Formula	Symmetry	Case	Method	Remark	Result
gas-phase reaction Sb(SiMe3)3 + HF → Sb(SiMe3)2F + SiHMe3	-	-	r2SCAN-D4//PBE0-D3(BJ)	not checked against measurements; the barrier from the reactants' complex may be much higher	ΔH‡ (298 K), one step, relative to separated reactants 167.7 kJ/mol
low-density a-InGaZnO4 (ρ = 5.53 g/cm³)	-	O atom (bonded to 1 In, 2 Ga and 1 Zn; 3.34 Å from the defect) at interstitial H (charge +1; as a hydroxyl; nearest metals Ga at 2.3 Å, Zn at 2.6 Å, Zn at 2.7 Å, Ga at 2.9 Å and In at 3.1 Å)	r2SCAN meta-GGA	not checked against measurements; a learned potential made the glass; without the cell's charged background, about 0.2 eV higher per unit of positive charge; with the core hole its sign may differ	ΔE_B(O 1s, initial state) with respect to the pristine-film O average 0.23 eV; change in the atom's initial-state O 1s binding energy on introducing the defect 0.04 eV
diamond cubic Si	-	complex formed by substitutional As and interstitial Si, charge state +1, C1 symmetry, close to Cs	PBEsol at r2SCAN's lattice	the structure may be metastable in r2SCAN; further local modes may be missing	shortest Si–Si bond length at the defect (64-site supercell, single k-point) 2.319 Å
NH3/freestanding 1L-MoS2 with V_S in the top S plane at a concentration of 1 per 16 sites of that plane	-	0.72 intact molecules per nm²	r2SCAN+rVV10	not checked against measurements	E_ad (negative values indicate attraction to the surface) -0.28 eV
gaseous Rh(cod)⁻	-	singlet, anion of: (1,5-cyclooctadiene)rhodium	PBE0-D3(BJ)//ωB97X-D3(BJ)	a ground state's spin is unsure	singlet–triplet electronic energy gap (E_T − E_S) -0.18 eV
bare Mo(110) surface	-	reaction C2H5O* + H2 → EtOH + H* at a full inhibitor layer of ethanol (bound by EtOH → C2H5O* + ½ H2; 5.9 per nm²), 1.54 nm² surface unit cell	optB88-vdW//r2SCAN+rVV10	r2SCAN+rVV10 missed its lab check on layers' densities and losses; the reference surface relaxed to a lower form	ΔE_rxn (separated reactants → separated products) 0.53 eV
first transition state in the aqueous cleavage of the Si-O bond of Si(OH)2-O in the ring Si(OH)2O(SiH2O)4 (a cluster model of SiO2) by HF with H3O⁺	-	3 further explicit waters, etchant at 1 mol/L, its parts already together, associative path; at this point: Si-F forms and H transfer	ωB97M-V/SMD//B3LYP-D4	-	Wiberg bond index of the Si–O bond to the leaving group 0.64; q_IAO(central Si) 1.92 e; IAO charge on the leaving O -1.03 e; WBI of the forming Si–F bond 0.21
OH/NH-covered β-Si3N4(0001), with 6.0 OH nm⁻² and 6.0 NH nm⁻²	-	tetrakis(dimethylamido)hafnium adsorbed on a full inhibitor layer of bis(dimethylamino)dimethylsilane (bound by SiMe2(NMe2)2 + H* → SiC4H12N* + C2H7N; 2.0 per nm²), less one molecule per cell,, surface cell area 1.50 nm², p = 10 Pa	transition-state theory on r2SCAN+rVV10	not checked against measurements; the slab has a lower form; with estimated vibrations	log10(equilibrium coverage) of the molecularly adsorbed species at 250 °C, as a fraction of sites and with reactions neglected -4.9
structurally distorted (100)-oriented cubic TaN with a bare surface	-	Hf atom (bonded to 4 Cl, and to N of the surface) of intact adsorbed HfCl4, adsorbate coverage of 0.65 per nm²	PBEsol ΔSCF on r2SCAN+rVV10 geometries	not checked against measurements; the thin slab distorts; the surface is metastable, as it has a lower form; the slab is probably too thin, so it may be 0.4 eV off; less sure for a transition metal in a compound	ΔBE(Hf 4f7/2) vs. Hf bonded to 4 Cl in gas-phase HfCl4, after adding the work function Φ of the adsorbate-free surface -4.94 eV
CuAl2	I4/mcm	randomly placed interstitial N atoms, 6.2 per 100 lattice sites	DFT (PBEsol)	-	electronic density of states at the Fermi energy, N(E_F) 0.29 states/(eV atom)
a free-standing (001) film of 12 cation layers cut from polar orthorhombic (Pca21) Hf0.5Zr0.5O2	-	polar axis c, Hf and Zr in alternate planes, bare, faces named by its polarization as cut	r2SCAN+rVV10	not checked against measurements; the film left that phase as it relaxed, and what it became depends on the search	mean Bader charge of the cations in cation layer 1 from the face the polarization points toward 2.59 e; mean Bader charge of the cations in cation layer 2 from the face the polarization points toward 2.64 e; mean Bader charge of the cations in cation layer 3 from the face the polarization points toward 2.66 e; mean Bader charge of the cations in cation layer 4 from the face the polarization points toward 2.66 e; mean Bader charge of the cations in cation layer 5 from the face the polarization points toward 2.66 e; mean Bader charge of the cations in cation layer 6 from the face the polarization points toward 2.67 e
SiO2(101) (α-cristobalite, 4.9 NH2/nm²)	-	band of the N-C stretch of CH3 bonded to N (mixed with the N-C stretch of CH2 bonded to C and N; skeletal bend at Hf bonded to five N; the higher in wavenumber of 2 such; one mode per cell) at the reacting site after the step N-H* + Hf(NEtMe)4 → N-Hf(NEtMe)3* + HNEtMe, 1.6 nm² supercell	DFT (PBEsol)	not checked against measurements; one of several forms of this termination; the product may have lower forms	infrared band strength per cell for out-of-plane polarisation 3.5 km/mol
monoclinic HfO2	P21/c	interstitial Fe, charge +1, spin 3/2, about Ci symmetry, nucleus: O with 1 Fe at 2.01 Å and 3 Hf at 2.09 to 2.18 Å, 2.01 Å from the atom with the most spin, mean of 2 alike	PBEsol on HSE06 geometries	the sign means little, as η is near 1	¹⁷O quadrupole coupling constant -1.62 MHz
•Si≡O3 defect near the SiO2/Si(110) interface	-	4.3 Å into the amorphous SiO2 from interface 2, total charge 0, reaction: Si• + H2 → Si-H + H	r2SCAN+rVV10	one path at one site in one model; the reactants have a lower arrangement; the same calculation in HSE06 missed its lab check	energy of the initial state with respect to the neutral dangling bond plus free H2 0.22 eV
pair of neutral Be and Cl atoms in vacuum	-	most stable electronic state found, E = 0 for the dissociated atoms	scalar-relativistic Hartree-Fock	not checked against measurements	interaction energy ΔE_int at 0.07 Å 8847.1 eV; interaction energy ΔE_int at 0.1 Å 5264.1 eV; interaction energy ΔE_int at 0.125 Å 3711.6 eV; interaction energy ΔE_int at 0.15 Å 2755.5 eV; interaction energy ΔE_int at 0.2 Å 1689.2 eV; interaction energy ΔE_int at 0.25 Å 1122.9 eV
tetragonal HfNi2Si2	I4/mmm	-	DFT (PBEsol)	not checked against measurements	square of the intraband plasma energy along the a axis 22.3 eV²; (ħω_p,c)² 42.9 eV²
rhombohedral LiNbO3	R3c	In substitutional on Nb, dopant-favourable growth limit, (Δμ_In, Δμ_Nb) = (-2.98, -7.72) eV with respect to the elements	r2SCAN with HSE06 band edges + a polaron self-interaction correction	not checked against measurements	formation energy E_f of the defect with charge -1 for a Fermi level at the top of the valence band 5.06 eV
amorphous In-Ga-Zn oxide (In:Ga:Zn = 4:2:3)	-	In atom (bonded to 5 O; 3.74 Å from the defect) at interstitial H (charge -1; as H on metal; nearest metals In at 1.7 Å, In at 2.4 Å, In at 3.1 Å, Zn at 3.3 Å and Zn at 3.6 Å)	LAK on r2SCAN geometries	such values missed their lab check, which had only other elements; a learned potential made the glass; usually not the lowest form at this charge	¹¹⁵In quadrupole coupling C_Q (eQV_zz/h) 107 MHz
La,F-codoped monoclinic HfO2 (P21/c) with La on 12.5% of cation sites and F on 6.25% of anion sites	-	no applied stress, one SQS realization with cell contents Hf28La4O60F4	r2SCAN+rVV10	-	average AIM (Bader) charge of La 2.17 e; average AIM (Bader) charge of Hf 2.72 e; average AIM (Bader) charge of O -1.36 e; average AIM (Bader) charge of F -0.81 e
GaAs(110) (clean surface)	-	surface As atom (bonded to 3 Ga, and to Si of the adsorbate; 0.2 Å below the adsorbate-free surface's top heavy atom) beside the adsorbed product of the step SiMe3(NMe2) → SiMe3* + NMe2*, adsorbate coverage of 0.74 per nm²	HSE06 ΔSCF on r2SCAN+rVV10 geometries	its lab check passed, but had no case like this; the product may have lower forms	As 3d5/2 binding energy shift relative to the substrate peak 0.21 eV
gaseous SeO2Br	-	name: bromodioxoselenium	CCSD(T)//ωB97X-D3(BJ)	not checked against measurements	VIE 11.02 eV; adiabatic ionization energy (rearranged cation) 8.96 eV; vertical first electron affinity 3.98 eV; electron affinity (adiabatic) 4.51 eV; vertical detachment energy of the anion 4.66 eV
a-In–Ga–Zn–O with cation ratio In:Ga:Zn = 2:1:2	-	H atom (neighbours Zn at 1.69 Å (which has 4 O), In at 2.04 Å (4 O); nearest O at 2.35 and 2.56 Å) at interstitial H (charge 0; as H on metal; nearest metals Zn at 1.7 Å, In at 2.0 Å, Zn at 3.1 Å, In at 3.2 Å and Ga at 3.3 Å)	HSE06 on r2SCAN geometries	a learned potential made the glass; the structure isn't a minimum in HSE06; this form is never the stable one in HSE06	¹H isotropic hyperfine coupling constant 639 MHz; smallest-magnitude principal value of the ¹H hyperfine tensor 636 MHz; ¹H A-tensor principal value (middle by absolute value) 638 MHz; ¹H A-tensor principal value (largest by absolute value) 643 MHz
B2 AlRu	-	-	RPBE//rev-vdW-DF2	-	enthalpy of formation at 298 K (harmonic approximation) -0.630 eV/atom
the 180° domain wall on (110) in polar orthorhombic (Pca21) Hf0.75Zr0.25O2	-	with the tetragonal pattern kept and the polar layers shifted by half a cell, cations ordered with one Zr in each 12-atom cell	r2SCAN+rVV10	-	average bond length of Hf in the domain interior 2.144 Å; average bond length of Zr in the domain interior 2.159 Å; mean bond length of Zr at the wall 2.197 Å; mean bond length of Hf at the wall 2.158 Å; mean Hf bond length at the transition state for domain-wall motion 2.161 Å; mean Zr bond length at the transition state for domain-wall motion 2.182 Å